r2SCAN predicts that monoclinic K₃H₅P₄O₁₄ (C2/c) has a nearest-neighbour bond length d(H–O) of 1.01 Å, a nearest-neighbour bond length d(P–O) of 1.48 Å and a nearest-neighbour bond length d(K–O) of 2.67 Å.
r2SCAN gives tetragonal FePdPt₄P (P4/mmm) a nearest-neighbour bond length d(Pt–P) of 2.43 Å, a nearest-neighbour bond length d(Fe–Pt) of 2.76 Å and a nearest-neighbour bond length d(Pd–Pt) of 2.76 Å.
r2SCAN gives hexagonal YbCu₂ (P6₃/mmc) a closest Cu–Cu contact distance of 2.56 Å and a nearest-neighbour bond length d(Yb–Cu) of 3.01 Å.
r2SCAN+rVV10 predicts that monoclinic Tl₅YCl₈ (C2) has a nearest-neighbour bond length d(Y–Cl) of 2.64 Å and a nearest-neighbour bond length d(Tl–Cl) of 2.95 Å.
r2SCAN predicts that ScHf2Sn (Cmcm) has a nearest-neighbour bond length d(Sc–Sn) of 2.98 Å and a closest Hf–Hf contact distance of 3.03 Å.
r2SCAN predicts that MoRu3P2 (Pmc21) has a nearest-neighbour bond length d(Ru–P) of 2.25 Å and a nearest-neighbour bond length d(Mo–P) of 2.33 Å.
r2SCAN gives orthorhombic La₃EuO₄Cl₄ (Pmm2) a nearest-neighbour bond length d(Eu–O) of 2.30 Å, a nearest-neighbour bond length d(La–O) of 2.37 Å, a nearest-neighbour bond length d(La–Cl) of 3.15 Å and a nearest-neighbour bond length d(Eu–Cl) of 3.18 Å.
r2SCAN+rVV10 predicts that rhombohedral KLaTeS (R3m) has a nearest-neighbour bond length d(La–S) of 2.93 Å, a nearest-neighbour bond length d(La–Te) of 3.21 Å and a nearest-neighbour bond length d(K–S) of 3.32 Å.
r2SCAN+rVV10 predicts that monoclinic Rb₂TeI₄Br₂ (C2/m) has a nearest-neighbour bond length d(Te–Br) of 2.72 Å, a nearest-neighbour bond length d(Te–I) of 2.94 Å and a nearest-neighbour bond length d(Rb–Br) of 3.47 Å.
r2SCAN predicts that tetragonal Ca₂Rh₃PtAs₄ (P4̄m2) has a nearest-neighbour bond length d(Rh–As) of 2.41 Å, a nearest-neighbour bond length d(Pt–As) of 2.55 Å and a nearest-neighbour bond length d(Ca–As) of 3.23 Å.
r2SCAN gives tetragonal SrCaMg₂F₈ (I4̄) a nearest-neighbour bond length d(Mg–F) of 1.90 Å, a nearest-neighbour bond length d(Ca–F) of 2.36 Å and a nearest-neighbour bond length d(Sr–F) of 2.44 Å.
r2SCAN predicts that Gd2Fe12P7 (Pm) has a nearest-neighbour bond length d(Fe–P) of 2.19 Å and a nearest-neighbour bond length d(Gd–P) of 2.82 Å.